When w-Al0.67Sc0.33N:La with La at 16.7% of cation sites (film orientation (0001), -1% biaxial strain, Al24Sc16La8N48 simulation cell, one quasi-random structure) is calculated with r2SCAN (remark: not checked against measurements), the √(C33^D/ρ) is 7.46 km s⁻¹.
When the gas-phase dissociative ionization e⁻ + SiH(OEt)2 → Si(OEt)2⁺ + H + 2 e⁻ is calculated with B2GP-PLYP-D3(BJ)//ωB97X-D3(BJ) (remark: not checked against measurements), the Eth (thermochemical, 0 K) is 9.91 eV.
When CH2CH* → CH2* + CH* on Si-terminated PtSi(011) (lattice parameters b < a < c) is calculated with harmonic transition-state theory on rev-vdW-DF2 (remark: this method missed its lab check on barriers), the log10 k_fwd (s⁻¹) at 200 °C is -10.0, the log10 k_fwd (s⁻¹) at 300 °C is -6.2 and the log10 k_fwd (s⁻¹) at 400 °C is -3.6.
When an O atom (bonded to 2 In, 1 Ga and 1 Zn; to 1 In, 1 Ga and 1 Zn without the defect; 3.89 Å from the defect) at an O vacancy (charge +2; the missing O was bonded to 2 Ga and 1 Zn; nearest metals Ga at 2.1 Å, Zn at 2.2 Å, Ga at 2.6 Å, Zn at 3.0 Å and In at 3.2 Å) in InGaZnO4 in the amorphous phase is calculated with r2SCAN (remark: not checked against measurements; a learned potential made the glass; without the cell's charged background, about 0.2 eV higher per unit of positive charge; with the core hole its sign may differ), the initial-state O 1s core-level shift (CLS) from the mean O binding energy in the defect-free film is -0.01 eV and the O 1s binding energy shift without final-state effects, relative to the same atom in the absence of the defect is 0.78 eV.
We ran DD-PBE0 on HSE06 geometries on the Al-Zn pair (AlSi–ZnSi) in c-Si (charge 0, spin 1/2, about Cs symmetry, nucleus: Si with 3 Si at 2.34 to 2.37 Å and 1 Al at 2.41 Å, 4.52 Å from the atom with the most spin, mean of 2 alike) (remark: the cell is far too small for this state; the isotropic part lacks core polarization) and found that its Fermi-contact hyperfine coupling a for silicon-29 is -3.15 MHz and its ²⁹Si anisotropic hyperfine parameter b (with A∥ = a + 2b) is -3.34 MHz.
When the elementary step Al(CH3)Cl2* + * → Al(CH3)Cl* + Cl* on θ-CuAl2(001) with Al termination is calculated with harmonic transition-state theory on rev-vdW-DF2 (remark: this method missed its lab check on barriers), the log10 k_fwd (s⁻¹) at 200 °C is 9.9, the log10 k_fwd (s⁻¹) at 300 °C is 10.4, the log10 k_fwd (s⁻¹) at 400 °C is 10.8, the common logarithm of the rate constant of the back reaction in s⁻¹ per site, at 300 °C and unit coverages is 10.8 and the log10 of the reactive sticking coefficient at 300 °C is 0.0.
When gaseous B(AsH3)⁺ (singlet, cation of: (arsine)boron) is calculated with ωB97X-D3(BJ), the net atomic charge of boron in the Hirshfeld scheme is 0.38 e and the Hirshfeld charge on the arsine ligand is 0.62 e.
When an O atom (of a hydroxyl; neighbours In at 2.21 Å (which has 6 O), In at 2.21 Å (5 O), In at 2.21 Å (6 O); H at 0.999 Å; 1.0 Å from the defect) at interstitial H (charge +1; as a hydroxyl; nearest metals Ga at 2.4 Å, In at 2.6 Å, In at 2.6 Å, Zn at 2.7 Å and In at 2.8 Å) in a-InGaZnO (In:Ga:Zn = 3:1:2) is calculated with LAK ΔSCF on r2SCAN geometries (remark: a learned potential made the glass; without the cell's charged background, about 0.2 eV higher per unit of positive charge), the O 1s BE shift vs. mean O BE of the defect-free film is 1.34 eV.
We ran B2GP-PLYP-D3(BJ)//ωB97X-D3(BJ) on LuO⁻ formation by electron attachment to gas-phase LuOCl with loss of a neutral chlorine atom (remark: not checked against measurements) and found that its Eth (thermochemical, 0 K) is 2.84 eV.
We ran PBEsol on HSE06 geometries on interstitial N (N_i) in 4H-SiC (P63mc, no. 186) (4H polytype, charge 0, spin 1/2, about Cs symmetry, nucleus: Si with 4 C at 1.87 to 1.89 Å, 3.09 Å from the atom with the most spin) and found that its N↑ − N↓ in the atom's Voronoi cell is 0.002 electrons.
When a surface Mo atom (bonded to 10 Mo, and to S of the adsorbate; level with the adsorbate-free surface's top heavy atom) beside intact adsorbed thiophene on Mo(110) (clean surface) (adsorbed at an areal density of 0.89/nm²) is calculated with r2SCAN ΔSCF on r2SCAN+rVV10 geometries (remark: its lab check passed, but had no case like this; at best metastable, as a reacted form is lower), the Mo 3d5/2 XPS peak position on a Fermi-referenced binding-energy scale calibrated with one measured line is 227.72 eV, the Mo 3d5/2 binding energy shift relative to the substrate peak is -0.17 eV, the Mo 3d5/2 core-level shift excluding final-state screening, relative to the same line of the substrate is -0.04 eV and the Mo 3d5/2 core-level shift from the substrate line (final-state part only) is -0.13 eV.
When BMe3 adsorbed on fluorinated monoclinic HfO2(-111), with 18.3 F per nm² (coverage 0.76 per nm², intact) is calculated with rev-vdW-DF2//r2SCAN+rVV10 (remark: not checked against measurements; the surface is metastable, as it has a lower form), the energy of adsorption, negative when adsorption is favorable is -0.32 eV.
When the 180° DW on (10-10) in wurtzite-type MgS (zigzag-type domain wall, IDB* configuration, strained biaxially by -3% transverse to the polar axis) is calculated with r2SCAN+rVV10 (remark: not checked against measurements), the domain wall formation energy per unit area is 115.1 mJ/m², the energy barrier for domain-wall motion by one step, per unit area is 271.5 mJ/m², the lattice depinning field of the domain wall moving as a whole, 0 K is 27 MV/cm and the polarization difference across the domain wall is 123.0 μC/cm2.
We ran binary-encounter-Bethe (BEB) theory on Hartree-Fock orbitals with an ωB97M-V threshold on gaseous TaCl4I (name: tetrachloroiodotantalum) (remark: not checked against measurements; Hartree-Fock's electronic state may differ from DFT's) and found that its electron-impact TICS at 10 eV is 0.0302 Å², its electron-impact TICS at 12 eV is 0.545 Å², its electron-impact TICS at 15 eV is 2.67 Å², its electron-impact TICS at 20 eV is 7.87 Å², its electron-impact TICS at 30 eV is 14.4 Å² and its electron-impact TICS at 50 eV is 19.3 Å².
When gaseous W(CO)2⁻ (doublet, anion of: dicarbonyltungsten) is calculated with PBE0-D3(BJ)//ωB97X-D3(BJ), the electronic energy of the S = 3/2 state relative to the S = 1/2 state is 0.22 eV.
We ran rev-vdW-DF2 on SiCl2CH2CHCH2(ads) → CH2CHCH2(ads) + SiCl2(ads) on mixed-terminated (Co/Si) CoSi(100) (remark: not checked against measurements) and found that its ΔrE for separately adsorbed species is 0.32 eV.
We ran r2SCAN on wurtzite-structure Al0.67Sc0.33N containing 8.33 at.% zinc and 8.33 at.% titanium relative to total cations (σ = 0, single SQS configuration, Al24Sc16Ti4Zn4N48) and found that its √(C33^D/ρ) is 7.99 km s⁻¹.
We ran PBEsol ΔSCF on r2SCAN+rVV10 geometries on a surface Mg atom (bonded to 5 O, and to O of the adsorbate; 0.1 Å above the adsorbate-free surface's top heavy atom) beside intact adsorbed MeOH on clean (100)-oriented MgO surface (adsorbed at an areal density of 0.71/nm²) (remark: its calibration, in a metal, may not carry over) and found that its Mg 2p3/2 core-electron binding energy (CEBE) from the adsorbate-free substrate's vacuum level on a scale anchored to one measured line is 53.59 eV.
When the isolated neutral Se–Y diatomic system (lowest potential curve found, separated-atom asymptote set to zero) is calculated with scalar-relativistic LDA (remark: not checked against measurements), the two-body interaction energy at 2.2 Å separation is -5.591 eV.
We ran r2SCAN+rVV10 on the etch step (*Ge)(*GeH)(*Si)Si(OH) + HCl(g) → (*Ge)(*GeH)(*Si)SiCl + H2O(g) (HCl replacing OH) on Si0.5Ge0.5(100), with OH on each dimer's Si and H on its Ge, on alternate sides of the row (at the Si that starts bonded to O at 1.66, Si at 2.36, Ge at 2.40 and Ge at 2.47 Å, whose 1.66 Å bond breaks, 1.22 nm² cell) (remark: not checked against measurements; one random arrangement of the alloy) and found that its ΔE_ads prior to reaction (< 0 when bound) is -0.48 eV, its ΔE (separated reactants → separated products) is -0.22 eV, its adsorbed product complex energy with respect to the isolated reactants is -0.64 eV and its E_des of the gaseous product is 0.42 eV.
When gaseous GeCl3I (name: trichloroiodogermane) is calculated with CCSD(T)//ωB97X-D3(BJ) (remark: not checked against measurements; probably a little low, as the bonds to iodine come out too short), the EA (vertical) is 0.98 eV and the anion vertical detachment energy is 3.27 eV.
When a vacancy of Ga in zinc-blende GaAs (F-43m) (net spin 1 μB at charge -2 and 0 μB at charge -3) is calculated with DD-r2SCAN, the E(2-/3-) - E_VBM is 0.75 eV and the E_CBM - E(2-/3-) is 0.60 eV.
When an ordered alloy formed by replacing 1 out of every 8 Ga atoms with Fe in GaN (P63mc, no. 186) (hexagonal wurtzite, P3m1-symmetric Ga7FeN8 cell with no net charge, stretched along [0001], free of lateral and shear stress) is calculated with RPBE (remark: not checked against measurements; earlier instabilities weren't tested), the theoretical tensile strength, taken at the first true-stress peak is 26.0 GPa, the engineering strain at the peak of the tensile stress–strain curve is 13.1 % and the change in ideal tensile strength relative to the pure host is -0.5 %.
We ran RPBE on TaN (P-6m2) (WC-type structure, in shear on (0001) along [2-1-10], other stresses relaxed) and found that its shear stress (true) at 1.4% applied shear strain is 3.12 GPa, its shear stress (true) at 3.5% applied shear strain is 7.74 GPa, its shear stress (true) at 7% applied shear strain is 15.1 GPa, its shear stress (true) at 10.5% applied shear strain is 21.6 GPa and its shear stress (true) at 14% applied shear strain is 27.1 GPa.